formula; system; method; remark; Mg 2p3/2 BE (vs. E_vac of the adsorbate-free surface, one-point calibration to experiment) [eV]
clean (100)-oriented MgO surface; "surface Mg atom (bonded to 5 O, and to S of the adsorbate; 0.1 Å above the adsorbate-free surface's top heavy atom) beside reacted H2S (split into SH (on Mg) and H (on O)), adsorbed at a surface density of 0.71 × 10¹⁴ per cm²"; r²SCAN ΔSCF on r²SCAN+rVV10 geometries; "its lab check passed, but had no case like this; its calibration, in a metal, may not carry over; other products may be lower"; 53.69